| compound | space group | functional | shortest wavelength with anomalous dispersion in a waveguide [nm] |
|---|---|---|---|
| calcium titanium oxide Ca₂Ti₃O₈ | C2/m, no. 12 | MPB, on r2SCAN with the gap of HSE06 | 661 |